First-principles data

compound; space group; theory; remark; result
SrZnW2O8; I-4; DFT (PBEsol); doubtful: two programs disagree under PBEsol; hole mass (harmonic mean over directions) 2.064 m_e
Rb3AuI2; I4/mmm; DFT (PBEsol); -; "hole mass (harmonic mean over directions) 1.819 m_e; shear modulus (Hill average) 5.18 GPa; Young's modulus (Hill average) 13.43 GPa; elastic constant C11 17.71 GPa; elastic constant C12 12.50 GPa"
HgSc2Se4; P-42m; DFT (PBEsol); -; "hole mass (harmonic mean over directions) 1.253 m_e; shear modulus (Hill average) 8.23 GPa; Young's modulus (Hill average) 22.31 GPa; elastic constant C11 32.45 GPa; elastic constant C12 24.33 GPa"
RbNiPF6; P3; DFT (PBEsol); doubtful; hole mass (harmonic mean over directions) 7.301 m_e
TiRhP; F-43m; DFT (r2SCAN); -; hole mass (harmonic mean over directions) 0.559 m_e
Sn4HfS4Se6; P3m1; MGGAC; -; hole mass (harmonic mean over directions) 0.796 m_e
CsMg2Cd2As3; P4mm; DFT (r2SCAN); -; hole mass (harmonic mean over directions) 0.429 m_e
Sr2YAgTe4; P2/m; DFT (PBEsol); doubtful: the gap is so narrow that the bands may be inverted; hole mass (harmonic mean over directions) 0.375 m_e
SrCaI3Br; C2/m; HLE17; -; hole mass (harmonic mean over directions) 1.184 m_e
SrCa5Se6; C2/m; DFT (r2SCAN); -; hole mass (harmonic mean over directions) 0.436 m_e
InAl2P2As; P3m1; TASK; -; hole mass (harmonic mean over directions) 0.297 m_e
Cd3BeSeTe3; Pmm2; r²SCAN-L; -; hole mass (harmonic mean over directions) 0.261 m_e
RbNa2As; Fm-3m; DFT (LDA); -; hole mass (harmonic mean over directions) 0.119 m_e
PbZn3SeTe3; Pmm2; DFT (PBEsol); -; hole mass (harmonic mean over directions) 0.551 m_e
SrBaO4; C2/m; DFT (PBEsol); -; "hole mass (harmonic mean over directions) 2.863 m_e; shear modulus (Hill average) 41.16 GPa; Young's modulus (Hill average) 105.5 GPa; Poisson's ratio (Hill average) 0.281; longitudinal speed of sound in a polycrystal 5.005 km/s"
MgPb3Se3Te; R3m; DFT (LDA); -; hole mass (harmonic mean over directions) 0.359 m_e
Ga2AlP2Bi; I-4m2; DFT (r2SCAN); doubtful: the gap is so narrow that the bands may be inverted; hole mass (harmonic mean over directions) 0.092 m_e
LiScSTe; Cc; DFT (r2SCAN); doubtful; hole mass (harmonic mean over directions) 2.737 m_e
Fr2AgInCl6; Fm-3m; DFT (PBEsol); doubtful; hole mass (harmonic mean over directions) 0.633 m_e
KAlSi; P6_3/mmc; DFT (r2SCAN); -; hole mass (harmonic mean over directions) 0.257 m_e
Zn2GaNO2; Cmc2_1; DFT (PBEsol); -; "hole mass (harmonic mean over directions) 0.562 m_e; shear modulus (Hill average) 57.36 GPa; Young's modulus (Hill average) 153.1 GPa; Poisson's ratio (Hill average) 0.335; longitudinal speed of sound in a polycrystal 6.285 km/s"
KNaCa2I2Br4; Amm2; DFT (r2SCAN); doubtful; hole mass (harmonic mean over directions) 1.141 m_e
InGeBiS; P3m1; mBEEF; doubtful; hole mass (harmonic mean over directions) 0.425 m_e
Y4TeSe3At4; Cm; SCAN+rVV10; -; hole mass (harmonic mean over directions) 0.508 m_e